Task: estimate the PET-OMAD-S (machine-learned potential) result for Au$_{3}$Zn$_{2}$Al (Cmmm, orthorhombic).
Answer: ΔH$_{f}$ -0.27 eV per atom

Q: What does vdW-DF2 give for NaInTe$_{2}$ (R$\bar{3}$m, rhombohedral) (remark: without LO-TO splitting)?
A: The maximum zone-center phonon frequency (no LO-TO splitting) is 159 cm⁻¹.

Q: What does PET-OMat-S (machine-learned potential) give for La2HfZrGe2 (Immm)?
A: The volume per atom is 25.4 Å³/atom.

Task: estimate the r²SCAN result for Mg$_{2}$Zn$_{5}$Te$_{7}$ (R3m, rhombohedral) (remark: doubtful).
Answer: lattice contribution to the c-axis thermal conductivity at 300 K 7.729 W/m-K